DFT results

compound & space group & system & functional & remark & result \\
\hline
β-Si$_{3}$N$_{4}$(0001) with NH$_{2}$ and NH coverages of 6.0 and 6.0 nm⁻² & - & band of the O-C stretch of CH3 bonded to O (2 modes per cell) at the reacting site after the step N-H* + SiPh(OMe)3 → N-SiPh(OMe)2* + MeOH, lateral cell size 1.5 nm² & r²SCAN+rVV10 & the product may have lower forms & average length of the bonds undergoing the stretching vibration 1.424 angstrom; bond-projected interatomic force constant in Cartesian coordinates 20.8 eV/Å²; contribution of the assigned motion to the band 75 % \\
zincblende GeSi & - & Hf-for-Si substitution, ordered host, defect in charge state 0 & r²SCAN + T-matrix & not checked against measurements; the real, disordered material conducts heat much less well & frequency of the lowest phonon-scattering resonance, sharp or broad, determined from scattering phase shifts 1.7 THz \\
N_O + H near the interface of amorphous Al$_{2}$O$_{3}$ on amorphous InGaZn$_{4}$O$_{7}$ & - & within non-crystalline Al$_{2}$O$_{3}$, 0.3 Å from interface no. 1 & HISS & one site in one model; includes a wider rearrangement of the stack; an unsure charge correction; the same calculation in HSE06 missed its lab check & E$_{t}$ − E$_{v}$ (+6/+3), a-InGaZn$_{4}$O$_{7}$ 1.25 eV \\
clean Ru(0001) & - & band of the twist of CH2 bonded to C and three Ru (mixed with the rock of CH3 bonded to C; one mode per cell) at the reacting site before the step Et* → CH2=CH2* + H* (earlier: Et is adsorbed alone), lateral cell size 1.0 nm² & rev-vdW-DF2 & not checked against measurements & IR intensity per cell with the field normal to the surface 0.0 km/mol \\
amorphous In-Zn oxide (In:Zn = 1:5) & - & O atom (bonded to 1 In and 3 Zn; to 1 In and 4 Zn without the defect; 2.29 Å from the defect) at an O vacancy (charge +2; the missing O was bonded to 4 Zn; nearest metals Zn at 1.9 Å, Zn at 1.9 Å, Zn at 2.1 Å, Zn at 2.3 Å and Zn at 3.4 Å) & LAK on r²SCAN geometries & such values missed their lab check; a learned potential made the glass; includes a lasting rearrangement of the glass; the sign means little, as η is near 1 & NQCC C_Q for ¹⁷O -2.80 MHz \\
amorphous Si$_{30}$B$_{8}$O$_{72}$ (borosilicate glass, 4 B : 15 Si) & - & one He atom, at one cell's bottleneck, in a ring of 8 Si, 2 B and 10 O atoms, centred 1.99 Å from the nearest atom of the undisturbed glass, closest contact He to O 2.23 Å & transition-state theory on r²SCAN+rVV10 & not checked against measurements; the glass is a bond-switching model; uncertain by an order of magnitude or more; a real film may be far more permeable & log₁₀ gas permeability in mol·m/(m²·s·Pa), that cell, dilute limit, 25 °C -19.6; log₁₀ gas permeability in mol·m/(m²·s·Pa), that cell, dilute limit, 200 °C -17.2; log₁₀ gas permeability in mol·m/(m²·s·Pa), that cell, dilute limit, 400 °C -15.9; log₁₀ gas permeability in mol·m/(m²·s·Pa), that cell, dilute limit, 900 °C -14.7 \\
reaction 3 MoO2Br2(g) + 2 Si2H6(g) → Mo(s) + 2 MoOBr3(g) + 4 SiO(g) + 6 H2(g) & - & - & rev-vdW-DF2 & this method missed its lab check, putting depositions too far uphill & reaction energy without zero-point or thermal corrections 5.53 eV; thermodynamic driving force as ΔG of reaction at 200 °C, each gas at 1 bar 0.84 eV; thermodynamic driving force as ΔG of reaction at 300 °C, each gas at 1 bar -0.06 eV; thermodynamic driving force as ΔG of reaction at 400 °C, each gas at 1 bar -0.97 eV \\
amorphous indium gallium oxide with an atomic In:Ga ratio of 1:5 & - & O atom (neighbours Ga at 1.88 Å (which has 4 O), Ga at 2.04 Å (4 O), Ga at 2.04 Å (4 O), In at 2.19 Å (6 O); 2.34 Å from the defect) at interstitial H (charge -1; as H on metal; nearest metals Ga at 1.6 Å, Ga at 1.9 Å, Ga at 2.6 Å, Ga at 2.9 Å and Ga at 3.0 Å) & HSE06 on r²SCAN geometries & such values missed their lab check; a learned potential made the glass; usually not the lowest form at this charge; the sign means little, as η is near 1 & NQCC C_Q for ¹⁷O -2.36 MHz; asymmetry parameter η of the electric field gradient tensor 0.94 \\
initially clean ZrN(100) after adsorption of 2.4 H atoms per nm² & - & lateral cell area of 0.84 nm² & r²SCAN+rVV10 & from a provisional projection & average Zr-N back-bond ICOHP before surface modification (bonds that stay intact, surface Zr that receives 1 added H) -3.69 eV; mean ICOHP of the intact Zr–N back bonds after modification, for surface Zr bonded to 1 added H -3.22 eV \\
N$_{2}$H$_{4}$* dissociation to 2 NH$_{2}$* on Ir(211) with 1.6 ethylcyclopentadienyl (EtCp) per nm² & - & simulation cell of 1.82 nm² in the surface plane & harmonic transition-state theory on RPBE//rev-vdW-DF2 & any barrier to entering the layer is left out & log10(s$_{r}$) at 300 °C, with s$_{r}$ the reactive sticking coefficient without blocking by the layer 0.0 \\
monoclinic ZrO$_{2}$ & - & Ag-for-Zr substitution, charge -2, spin 1/2, about C1 symmetry, nucleus: O with 2 Zr at 1.97 to 2.09 Å and 1 Ag at 2.08 Å, 2.08 Å from the atom with the most spin & r²SCAN on HSE06 geometries & in a test radical the isotropic part was over 25% off the all-electron value & ¹⁷O A$_{iso}$ -56.1 MHz; anisotropic ¹⁷O hyperfine coupling constant b (A∥ = a + 2b) -18.0 MHz \\
clean Ni(111) & - & Cl atom (bonded to 3 Ni of the surface) of the adsorbed product of the step MoO2Cl2 → MoO2Cl* + Cl*, adsorbate coverage of 1.20 per nm² & r²SCAN on r²SCAN+rVV10 geometries & the product may have lower forms & Bader atomic charge q(Cl) in the electronic ground state -0.49 e; Cl Bader charge (core-hole state, incl. hole charge) -0.03 e; screening electrons gained by the adsorbate with the core hole (Bader count, which overstates charge transfer) 0.61 \\
clean GaAs(110) with its in-plane lattice constants changed by −3.0% & - & reaction PH3(g) → PH2* + H* (dissociative adsorption; PH2 goes to the Ga atom and H to the As atom) at two bonded surface atoms (bare Ga and bare As), 1.27 nm² slab cell & r²SCAN+rVV10 & - & P-Ga internuclear distance across the new bond in the optimized product structure 2.33 angstrom; H-As internuclear distance across the new bond in the optimized product structure 1.51 angstrom \\
5-layer stack of BN in Ab Ca Bc Ab Ba stacking & - & anion positions in capital letters, lowest atomic plane first & rev-vdW-DF2 & not checked against measurements; this method probably binds layers somewhat too strongly & interlayer adhesion energy per interface 21.28 meV Å⁻² \\
cubic Sc$_{2}$O$_{3}$ & Ia-3 & defect pair of a Zr-for-Sc substitution and a F-for-O substitution, most stable geometry for each charge state & HSE06 & the supercell may bias an open shell's anisotropy; not checked against measurements & lower bound over defect orientations of the formation energy change per unit tensile biaxial strain in the (001) plane, charge -1, Fermi level at VBM -136 meV/%; maximum dE_f/dε over defect orientations for biaxial tensile strain in the (001) plane, q = -1, E$_{F}$ at the VBM -122 meV/%; strain derivative of the defect formation energy for uniaxial stress along [110] (tensile strain positive), charge state -1, E$_{F}$ at the VBM, minimum over defect orientations -67 meV/%; formation energy change per unit tensile strain under [110] uniaxial stress, highest value over orientations, q = -1, E$_{F}$ at the valence band maximum -36 meV/% \\
GaSb & F-43m & primary knock-on gallium atom, one simulation of a primary knock-on atom with 4 bonds to antimony, 0 K cell of 144 atoms, launched with 6.31 eV roughly 3° off [-1-1-1] and 68° from head-on toward a bonded neighbor, launch line passing 2.3 Å from the antimony atom 4.5 Å ahead & r²SCAN molecular dynamics & - & instantaneous KE of the primary recoil (t = 5.19 fs) 6.16 eV; instantaneous KE of the primary recoil (t = 7.91 fs) 6.01 eV; instantaneous KE of the primary recoil (t = 13.47 fs) 5.63 eV; instantaneous KE of the primary recoil (t = 19.22 fs) 5.24 eV; instantaneous KE of the primary recoil (t = 28.25 fs) 4.70 eV; instantaneous KE of the primary recoil (t = 41.08 fs) 4.02 eV \\